Computed values

initially bare Ge(100), with buckled dimers (p(2×2)), after adsorbing 1.6 Br per nm², removal of one surface atom as GeBr2(g), 1.28 nm² cell / HSE06//r2SCAN+rVV10 (remark: not checked against measurements; an upper bound) / lowest-energy removal cost among the sites examined, any ligands taken off the surface 3.58 eV
SiOCH, modeled as methylated amorphous SiO2 with 2.8 Si-CH3 and 1.4 OH per nm², 1,3-dimethylimidazol-2-ylidene adsorbed, simulation cell cross-section 1.45 nm² / r2SCAN+rVV10 (remark: one patch of a glass that a learned potential made; the slab may have a lower form) / minimum interatomic distance between C of the adsorbed molecule and H of the substrate surface 1.59 Å / total Bader charge of the adsorbed molecule 0.16 e
C2H5 on unpassivated, bare Cu(111), undissociated, 1.14 molecules/nm² / rev-vdW-DF2 (remark: the same calculation in r2SCAN+rVV10 missed its lab check) / energy of adsorption, negative when adsorption is favorable -1.33 eV
gas-phase dissociation tBuNH2⁺ → tBu + NH2⁺, parent molecule: tert-butylamine / ωB97M-V//ωB97X-D3(BJ) (remark: not checked against measurements) / E_diss at 0 K 6.17 eV
GaMe3 adsorbed on bare Ru(0001), undissociated, 0.99 molecules/nm² / r2SCAN+rVV10 (remark: at best metastable, as a reacted form is lower in r2SCAN+rVV10) / net QTAIM charge of the adsorbate -0.11 e / ΔΦ_ads -0.90 eV
a-In–Ga–Zn–O with cation ratio In:Ga:Zn = 1:3:2, O atom (bonded to 1 In, 1 Ga and 1 Zn; 3.26 Å from the defect) at interstitial H (charge +1; as a hydroxyl; nearest metals Ga at 2.4 Å, Zn at 2.5 Å, Ga at 2.9 Å, In at 3.0 Å and In at 3.0 Å) / HSE06 on r2SCAN geometries (remark: such values missed their lab check; a learned potential made the glass) / C_Q(¹⁷O) 4.67 MHz
zinc-blende BP [F-43m], interstitial Ni, neutral, 1e20 defects/cm³ / r2SCAN + T-matrix and Boltzmann transport (remark: this method missed its lab check) / mean defect scattering rate of 1.5 THz phonons 0.54 ns⁻¹ / mean defect scattering rate of 2 THz phonons 4.2 ns⁻¹ / mean defect scattering rate of 3 THz phonons 530 ns⁻¹ / mean defect scattering rate of 4 THz phonons 24 ns⁻¹ / mean defect scattering rate of 6 THz phonons 20 ns⁻¹ / mean defect scattering rate of 8 THz phonons 32 ns⁻¹
gaseous Rh(NH3)⁻, triplet, anion of: amminerhodium / PBE0-D3(BJ)//ωB97X-D3(BJ) (remark: the singlet is spin-contaminated, so the true gap is probably about twice this; more diffuse functions might bind the anion more; the ion is at best metastable) / E_el(S = 0) − E_el(S = 1) 0.39 eV
formation of CHCHCHC* and C* from CCHCHCHC* on the Si/Ti termination of C54-TiSi2(131) (cell axes ordered a < b < c) / r2SCAN+rVV10//rev-vdW-DF2 (remark: not checked against measurements; the surface itself rearranges) / energy of reaction with all species adsorbed separately 0.25 eV
NaTl-type LiCd, r2SCAN-relaxed structure / PBEsol / ρ₀ × λ, isotropic constant electron mean free path 10.2 ×10⁻¹⁶ Ω m²
gas-phase dissociative ionization e⁻ + PMe2(iPr) → PMe(iPr)⁺ + CH3 + 2 e⁻ / ωB97M-V//ωB97X-D3(BJ) (remark: not checked against measurements) / E_th (thermochemical, 0 K) 10.41 eV
wurtzite-phase AlN(0001) layer between two vanadium (110) contacts held at the same potential, sharp-interface monodomain model, 8 cation planes, V (bcc, Im-3m) strained to the film's in-plane cell / spin-polarized r2SCAN+rVV10 on geometries relaxed without spin (remark: the same calculation in HSE06 missed its lab check) / conduction-band offset from the electrode Fermi level (P away from the interface) 1.78 eV / φ_Bn at the interface where P points from the film into the electrode 2.90 eV / hole Schottky barrier height with polarization pointing away from the interface 3.18 eV / hole barrier height for polarization directed toward the interface 2.06 eV